Calculated properties

With transition-state theory on optB88-vdW//r²SCAN+rVV10, we obtain for the reaction C4H9S* + H* → BuSH at a full inhibitor layer of butanethiol (bound by BuSH + NH2* → C4H9S* + NH3; 3.8 per nm²) on aminated m-HfO₂(001) (3.8 μ-NH₂ and 3.8 μ-OH per nm²) (1.06 nm² surface unit cell) (remark: r2SCAN+rVV10 missed its lab check on layers' densities and losses; the slab has a lower form) an E_a for desorption of the gaseous product (Arrhenius, 250 °C) of 1.23 eV and a decadic logarithm of the rate constant for release of the gaseous product from the surface in s⁻¹ at 250 °C of 6.1.
Calculations on the reaction Ru(tmm)(CO)3 → Ru(tmm)(CO)2* + CO* (Ru(tmm)(CO)3 = tricarbonyl(trimethylenemethane)ruthenium) at a full inhibitor layer of HCOOH (bound by HCOOH → CHO2* + ½ H2; 6.7 per nm²), less one molecule per cell, on clean (111) surface of copper (A = 1.48 nm², P = 10 Pa) with transition-state theory on r²SCAN+rVV10 (remark: not checked against measurements; from a constrained structure, not a true saddle; the inhibitors move aside, over an unknown barrier; the product can fall back, so it assumes a further step that takes 1 s; the top may be a constrained point on the way into the layer; with estimated vibrations) yield a log10(net TOF / s⁻¹) at 150 °C, without competing reactions of -13.7, a log10(net TOF / s⁻¹) at 250 °C, without competing reactions of -13.6 and a log10(net TOF / s⁻¹) at 350 °C, without competing reactions of -13.5.
With transition-state theory on optB88-vdW//r²SCAN+rVV10, we obtain for the reaction [C4H9S]* + Hf(MeCp)2Me(OMe) → Me* + [C4H9S]Hf(MeCp)2(OMe) (Hf(MeCp)2Me(OMe) = methoxo(methyl)bis(methylcyclopentadienyl)hafnium) at a full inhibitor layer of butanethiol (bound by BuSH → C4H9S* + ½ H2; 6.1 per nm²) on bare W(110) (1.48 nm² cell, gas at 10 Pa) (remark: not checked against measurements; an inhibitor lifts off the surface, over an unknown barrier; from a constrained structure, not a true saddle; the final products' energy is unknown; with estimated vibrations) a log10(net TOF / s⁻¹) at 150 °C, without competing reactions of -102.2, a log10(net TOF / s⁻¹) at 250 °C, without competing reactions of -83.7 and a log10(net TOF / s⁻¹) at 350 °C, without competing reactions of -71.1.
With r²SCAN+rVV10, we obtain for the reaction O-H* + Y(MeCp)3 → O-Y(MeCp)2* + MeCpH (Y(MeCp)3 = tris(methylcyclopentadienyl)yttrium) at a full inhibitor layer of (dimethylamino)trimethylsilane (bound by SiMe3(NMe2) + H* → SiC3H9* + C2H7N; 2.8 per nm²) on a-SiO₂ with an OH site density of 4.1 sites/nm² (1.45 nm² surface unit cell) (remark: a spectator ligand has slipped on or left its metal; one patch of a glass that a learned potential made; the slab has a lower form) a d(H–C) of the reacting pair at the TS of 1.36 angstrom, a d(Y–O) of the reacting pair at the TS of 2.51 angstrom, a d(O–H) of the reacting pair at the TS of 1.32 angstrom, a r_TS(Y–C), shortest of 5 reacting contacts of 2.76 angstrom and a r_TS(Y–C), longest of 5 reacting contacts of 2.86 angstrom.
With r²SCAN+rVV10, we obtain for the reaction [CH3O]* + Mo(CO)6 → [CH3O]Mo(CO)5* + CO at a full inhibitor layer of trimethoxy(phenyl)silane (bound by SiPh(OMe)3 → SiC8H11O2* + CH3O*; 1.1 per nm²) on TiN (100), bare (1.78 nm² surface unit cell) (remark: not checked against measurements; an unconfirmed saddle) a transition-state energy referenced to the reactants at infinite separation of 0.47 eV and a transition-state energy relative to the adsorbed state of 1.56 eV.
Calculations on imidazole adsorbed on bare Ru(0001) (1.01 nm² cell) with transition-state theory on rev-vdW-DF2//r²SCAN+rVV10 (remark: this method missed its lab check on desorption) yield an activation energy for molecular desorption from the Arrhenius equation at 250 °C of 1.67 eV, a log10 of the first-order rate constant for molecular desorption in s⁻¹ at 150 °C of -1.3, a log10 of the first-order rate constant for molecular desorption in s⁻¹ at 250 °C of 2.6, a log10 of the first-order rate constant for molecular desorption in s⁻¹ at 350 °C of 5.1 and a log10 of the first-order rate constant for molecular desorption in s⁻¹ at 450 °C of 6.9.
With r²SCAN+rVV10, we obtain for the reaction MoCl5 → MoCl4* + Cl* at a full inhibitor layer of FC6H4NH2 (bound by FC6H4NH2 → C6H5NF* + ½ H2; 2.6 per nm²), less one molecule per cell, on clean (110) surface of molybdenum (1.54 nm² surface unit cell) a Bader partial charge on the reacting Cl atom in the transition-state structure of -0.62 e.
Calculations on the reaction O-H* + MoO2Cl2 → O-MoO2Cl* + HCl at a full inhibitor layer of butylsilane (bound by SiH3(nBu) + H* → SiC4H11* + H2; 2.7 per nm²), less one molecule per cell, on a-Al₂O₃ with an OH site density of 7.2 sites/nm² (A = 1.11 nm², P = 10 Pa) with transition-state theory on rev-vdW-DF2//r²SCAN+rVV10 (remark: not checked against measurements; a higher saddle may lie on the way; an unconfirmed saddle; one patch of a glass that a learned potential made; the slab has a lower form; with estimated vibrations) yield an Arrhenius E_a of the reaction from the adsorbed state at 400 °C of 0.41 eV, a log10(k/s⁻¹) from the adsorbed state at 400 °C of 10.2, a log10(k_−1/s⁻¹) for the reverse step at 400 °C of 11.2 and a decadic logarithm of the reaction probability per incident molecule at 400 °C of -3.7.